Simulation summary

We ran LAK on BaPbTa15O32 in No. 146 (remark: doubtful: it includes the strain energy of another functional's geometry) and found that its formation energy referenced to the R-3 phases of Ba2Ta15O32 and Pb2Ta15O32 is 1.237 meV per atom.